binary-encounter-Bethe (BEB) theory on G0W0 levels//ωB97X-D3(BJ) predicts that gaseous SeOF4 (name: tetrafluorooxoselenium) (remark: not checked against measurements) has a total electron-impact ionization cross section at 15 eV of 0.0930 Å², a total electron-impact ionization cross section at 20 eV of 1.05 Å², a total electron-impact ionization cross section at 30 eV of 3.70 Å², a total electron-impact ionization cross section at 50 eV of 6.76 Å², a total electron-impact ionization cross section at 70 eV of 8.10 Å² and a total electron-impact ionization cross section at 100 eV of 8.74 Å².

binary-encounter-Bethe (BEB) theory on G0W0 levels//ωB97X-D3(BJ) gives gaseous ZrF2Cl2 (name: dichlorodifluorozirconium) (remark: not checked against measurements) a total electron-impact ionization cross section at 15 eV of 0.988 Å², a total electron-impact ionization cross section at 20 eV of 3.77 Å², a total electron-impact ionization cross section at 30 eV of 7.77 Å², a total electron-impact ionization cross section at 50 eV of 11.3 Å², a total electron-impact ionization cross section at 70 eV of 12.3 Å² and a total electron-impact ionization cross section at 100 eV of 12.3 Å².